Simulation summary

PBEsol predicts that a neutral oxygen monovacancy (VO) (site 5 of 7) in magnesium cadmium zinc oxide (MgCd2Zn4O7) (Cm) (42-atom cell) has an average nearest-neighbor outward relaxation at the defect site of -0.046 Å and a maximum atomic displacement in the host lattice of 0.318 Å.
r²SCAN predicts that a neutral Si vacancy in HfSn2SiO8 (I-4m2) (48-atom cell) has an average nearest-neighbor outward relaxation at the defect site of 0.399 Å and a maximum atomic displacement in the host lattice of 0.453 Å.
r²SCAN gives neutral phosphorus on the aluminum site (PAl) (site 3 of 6) in Al3P2As (Pm) (48-atom cell) an average nearest-neighbor outward relaxation at the defect site of 0.049 Å and a maximum atomic displacement in the host lattice of 0.226 Å.
r²SCAN gives neutral silver on the tin site (AgSn) (site 1 of 3) in Sr2Ag3AlSn4 intermetallic (P-4m2) (30-atom cell) an average nearest-neighbor outward relaxation at the defect site of -0.022 Å and a maximum atomic displacement in the host lattice of 0.114 Å.
r²SCAN gives neutral silicon on the germanium site (SiGe) (site 3 of 6) in ordered Ge0.75Si0.25 (R3m) (72-atom cell) an average nearest-neighbor outward relaxation at the defect site of -0.035 Å and a maximum atomic displacement in the host lattice of 0.039 Å.
HSE06 predicts that neutral yttrium on the gallium site (YGa) in yttrium gallium aluminum nitride (YGa2AlN4) (Pmm2) (32-atom cell) has an average nearest-neighbor outward relaxation at the defect site of 0.223 Å and a maximum atomic displacement in the host lattice of 0.312 Å.
r²SCAN gives a neutral oxygen monovacancy (VO) (site 4 of 4) in Dion–Jacobson layered perovskite CsBa2Nb3O10 (32-atom cell) an average nearest-neighbor outward relaxation at the defect site of 0.056 Å and a maximum atomic displacement in the host lattice of 0.190 Å.
r²SCAN predicts that a neutral copper monovacancy (VCu) in cesium sodium copper sulfide (CsNa2CuS2) (I4mm) (30-atom cell) has an average nearest-neighbor outward relaxation at the defect site of 0.015 Å and a maximum atomic displacement in the host lattice of 0.478 Å.
r²SCAN predicts that neutral iron on the manganese site (FeMn) (14-fold site) in YMn8Fe4 intermetallic (I4/mmm) (26-atom cell) has an average nearest-neighbor outward relaxation at the defect site of -0.082 Å and a maximum atomic displacement in the host lattice of 0.082 Å.
r²SCAN gives neutral germanium on the tin site (GeSn) (site 1 of 2) in Sn2Si6C7Ge (Cm) (32-atom cell) an average nearest-neighbor outward relaxation at the defect site of -0.126 Å and a maximum atomic displacement in the host lattice of 0.163 Å.
r²SCAN gives a neutral gallium monovacancy (VGa) (site 2 of 5) in Ga5NPAs3 (Cm) (30-atom cell) (remark: doubtful: the result may have an error that comes from the set-up or the analysis) an average nearest-neighbor outward relaxation at the defect site of 0.228 Å.
r²SCAN gives a neutral manganese monovacancy (VMn) in niobium manganese germanide (Nb2Mn3Ge) (R-3m) (24-atom cell) an average nearest-neighbor outward relaxation at the defect site of -0.079 Å and a maximum atomic displacement in the host lattice of 0.115 Å.